| Crystal | Symmetry | Case | Theory | Remark | Result |
|---|---|---|---|---|---|
| Y2InSe (10-10) surface | P63/mmc, #194 | - | RPBE | on (10−10), next to Y | activation barrier E_a for dissociating gaseous NH3 on the surface, calculated with the RPBE functional 0.16 eV; RPBE energy barrier for NH3 dissociation from the molecularly adsorbed state 0.90 eV; NH3 dissociation TS energy (RPBE) 0.165 eV |
| Ti4GeSb2 (110) surface | I4/mcm, #140 | - | RPBE | on (110), next to Ti | activation barrier E_a for dissociating gaseous NH3 on the surface, calculated with the RPBE functional 0.01 eV; RPBE energy barrier for NH3 dissociation from the molecularly adsorbed state 0.61 eV; NH3 dissociation TS energy (RPBE) 0.006 eV |
| CaF2-type CoSi2 (111) surface | - | - | RPBE | on (111), N next to Si, H to Co | activation barrier E_a for dissociating gaseous NH3 on the surface, calculated with the RPBE functional 0.57 eV; RPBE energy barrier for NH3 dissociation from the molecularly adsorbed state 0.91 eV; NH3 dissociation TS energy (RPBE) 0.57 eV |
| HfZrO | P21/c | (011) surface | RPBE | on (011), with the saddle 0.08 eV below the gas | activation barrier E_a for dissociating gaseous NH3 on the surface, calculated with the RPBE functional 0.00 eV |
| BaSrSb3 | Pnna | (101) surface | RPBE | on (101), N next to Ba and Sr, H to Sb and Sr | activation barrier E_a for dissociating gaseous NH3 on the surface, calculated with the RPBE functional 0.78 eV; RPBE energy barrier for NH3 dissociation from the molecularly adsorbed state 1.38 eV; NH3 dissociation TS energy (RPBE) 0.784 eV |
| YCoSn | Pnma | (101) surface | RPBE | on (101), with the saddle 0.05 eV below the gas | activation barrier E_a for dissociating gaseous NH3 on the surface, calculated with the RPBE functional 0.00 eV |
| Ba4ZnO | Cmcm | (100) surface | RPBE | on (100), N next to Ba, H to Ba and Zn | activation barrier E_a for dissociating gaseous NH3 on the surface, calculated with the RPBE functional 0.66 eV; RPBE energy barrier for NH3 dissociation from the molecularly adsorbed state 1.07 eV; NH3 dissociation TS energy (RPBE) 0.66 eV; final-state energy E_FS for NH3 dissociation (adjacent fragments, RPBE) -0.92 eV |
| SrZnIn3 (112) surface | I4mm, #107 | - | RPBE | on the Zn side of (112), N next to Sr, H to In, Sr and Zn | activation barrier E_a for dissociating gaseous NH3 on the surface, calculated with the RPBE functional 1.15 eV; RPBE energy barrier for NH3 dissociation from the molecularly adsorbed state 1.72 eV; NH3 dissociation TS energy (RPBE) 1.155 eV |